DFT results

a free-standing (101) film of 2 cation layers cut from tetragonal (P42/nmc) Hf0.5Zr0.5O2, indexed on a 3.6 × 3.6 × 5.2 Å cell, Hf and Zr in alternate planes, bare by r2SCAN+rVV10 (remark: not checked against measurements) -> distance between cation planes 1 and 2, counting from the side with the higher vacuum potential 2.831 angstrom
free-standing ZrO2 slab (parent phase: polar orthorhombic Pca21, orientation: (110), cation layers: 8), c-axis polarization, 3 HF added to each side of the slab, in-plane cell area 37 Å² by r2SCAN+rVV10 (remark: not checked against measurements) -> interlayer spacing between cation layers 1 and 2 (numbered from the surface, averaged over both faces) 1.645 angstrom, interlayer spacing between cation layers 2 and 3 (numbered from the surface, averaged over both faces) 2.020 angstrom, interlayer spacing between cation layers 3 and 4 (numbered from the surface, averaged over both faces) 1.637 angstrom, interlayer spacing between cation layers 4 and 5 (numbered from the surface, averaged over both faces) 2.029 angstrom
free-standing HfO2 slab (parent phase: polar orthorhombic Pca21, orientation: (101), cation layers: 8), bare slab, polar direction along c by r2SCAN+rVV10 (remark: not checked against measurements; it may have no barrier to the lower form; only metastable) -> cation-plane spacing d(1–2), numbered inwards from the face at the positive end of the polarisation 1.357 angstrom, cation-plane spacing d(2–3), numbered inwards from the face at the positive end of the polarisation 2.028 angstrom, cation-plane spacing d(3–4), numbered inwards from the face at the positive end of the polarisation 1.761 angstrom, cation-plane spacing d(4–5), numbered inwards from the face at the positive end of the polarisation 1.835 angstrom, cation-plane spacing d(5–6), numbered inwards from the face at the positive end of the polarisation 1.860 angstrom, cation-plane spacing d(6–7), numbered inwards from the face at the positive end of the polarisation 1.941 angstrom